orthorhombic TiSi (space group Cmcm) / PET-OMAD-S (machine-learned potential) / bulk modulus 144 GPa
tetragonal MgYSn₂ (space group P4/mmm) / DFT (LDA) / bulk modulus 66 GPa
trigonal Li₅Zn₄ (space group P3̄m1) / DFT-PBEsol / bulk modulus 41 GPa
RuPt5 (space group Cmmm) / DFT-HSE06 / bulk modulus 287 GPa
tetragonal AgAlTe₂ (space group I4̄2d) / DFT-PBEsol / bulk modulus 50 GPa
orthorhombic ordered V₃Mo₁.₅W₀.₅ (space group Amm2) / DFT-PBEsol / bulk modulus 234 GPa
rhombohedral La₂YAlO₆ (space group R3̄) / PET-MAD-S 1.6+D3(BJ) (machine-learned potential) / bulk modulus 151 GPa
orthorhombic HfTiC (space group Pmn2₁) / PET-OMat-S (machine-learned potential) / bulk modulus 168 GPa
tetragonal Hf₄RhIn (space group P4/mmm) / DFT-HSE06 / bulk modulus 129 GPa
trigonal ordered BeCd₀.₂₅Zn₀.₇₅Te₂ (space group P3m1) / PET-MAD-S 1.6 (machine-learned potential) / bulk modulus 49 GPa
trigonal Li₂PbSe₂ (space group P3̄m1) / DFT-PBEsol / bulk modulus 43 GPa
CoAl2 (space group Cmcm) / DFT-HSE06 / bulk modulus 154 GPa
monoclinic Cu₂ZnSnSeTe₃ (space group Cm) / PET-OMat-S (machine-learned potential) / bulk modulus 48 GPa
rhombohedral ordered Mg₀.₂Hg₀.₆Zn₀.₂Te (space group R3m) / PET-OMat-S (machine-learned potential) / bulk modulus 34 GPa
cubic Y₆Al₂O (space group Fm3̄m) / DFT-PBEsol / bulk modulus 68 GPa
monoclinic BaSO₃ (space group P2₁/m) / PET-OMAD-S (machine-learned potential) / bulk modulus 51 GPa